Computed values

DD-RSH-CAM gives the point defect Br(P) in zinc-blende GaP a (+2/+1) level relative to the valence band maximum of 1.66 eV, a (+2/+1) level's depth below the conduction band minimum of 0.65 eV, a (+1/0) level relative to the valence band maximum of 1.99 eV and a (+1/0) level's depth below the conduction band minimum of 0.32 eV.
HSE06 predicts that O at an interstitial site in amorphous Ga-Zn oxide (Ga:Zn = 1:5 at. ratio) (at a site where it rests at charge 0 as a peroxide ion, with O bonded to Zn at 1.93 Å, Zn at 2.08 Å, and O bonded to Zn at 1.94 Å, Zn at 1.98 Å) (remark: a learned potential made the glass; not checked against measurements, and a related check on crystals missed; a single hole may be bound too weakly; one site in one model; includes a lasting rearrangement of the glass; a lower form of another sort isn't counted) has a (-1/-2) level relative to the valence band maximum of 0.51 eV.
HSE06 gives Cd on Y's site in YAl3N4 (Cm) (an ordered alloy) (remark: the host's gap may be too narrow; not checked against measurements) a (0/-1) level relative to the valence band maximum of 0.98 eV and a (0/-1) level's depth below the conduction band minimum of 2.75 eV.
DD-RSH-CAM gives the point defect Mn(Al) in Al7BN8 (#8) (an ordered alloy, on the 4b site with 4 N neighbours at a mean 1.90 Å) (remark: less sure for a partly filled d or f shell; this method missed its lab check) a (+2/+1) level relative to the valence band maximum of 0.95 eV, a (+2/+1) level's depth below the conduction band minimum of 4.94 eV, a (+1/0) level relative to the valence band maximum of 1.45 eV, a (+1/0) level's depth below the conduction band minimum of 4.44 eV, a (0/-1) level relative to the valence band maximum of 2.27 eV and a (0/-1) level's depth below the conduction band minimum of 3.63 eV.
r2SCAN with HSE06 band edges gives Se on O's site in tetragonal BaTiO3 (P4mm) (on the 1b site with 2 Ti neighbours at a mean 2.05 Å) (remark: the perfect host is probably unstable at 0 K; the host's gap is unsure) a (+4/+2) level relative to the valence band maximum of 1.15 eV, a (+4/+2) level's depth below the conduction band minimum of 2.15 eV, a (+2/0) level relative to the valence band maximum of 1.37 eV and a (+2/0) level's depth below the conduction band minimum of 1.93 eV.
HSE06 gives vanadium replacing germanium in cristobalite-like GeSe2 (#122) (remark: less sure for a partly filled d or f shell; a charge may not be stable; the host's gap may be too narrow; this method missed its lab check) a (+1/0) level relative to the valence band maximum of 0.06 eV.
r2SCAN+rVV10 gives Nb on Te's site in free-standing monolayer 2H-MoTe2 (remark: such values missed their lab check) a (+1/0) level relative to the valence band maximum of 0.49 eV, a (+1/0) level's depth below the conduction band minimum of 0.68 eV, a CTL (+1/0) w.r.t. vacuum of -4.59 eV, a (0/-1) level relative to the valence band maximum of 0.94 eV, a (0/-1) level's depth below the conduction band minimum of 0.23 eV and a CTL (0/-1) w.r.t. vacuum of -4.13 eV.
DD-RSH-CAM predicts that vanadium replacing gallium in CuAu-ordered AlGaAs2 (#115) (an ordered alloy) (remark: less sure for a partly filled d or f shell; this method missed its lab check) has a (0/-1) level relative to the valence band maximum of 1.30 eV and a (0/-1) level's depth below the conduction band minimum of 0.71 eV.